DFT results

* rock-salt NpN: DFT-PBEsol electronic density of states near the Fermi level (within about 0.2 eV) 1.978 states/eV per atom, average vF 1.681 10⁵ m/s, electron spin polarization in an energy window around EF 69.92 %, Voigt–Reuss–Hill shear modulus 86.47 GPa, aggregate Young's modulus Y (VRH) 226.6 GPa, C11 393.2 GPa
* Y₂AuPd₃ (P4mm), +1.5% strain along the [100] axis, no transverse cell relaxation: DFT-PBEsol energy relative to the unstrained structure 1.822 meV per atom, longitudinal stress in uniaxial tension (+) or compression (−) 2.031 GPa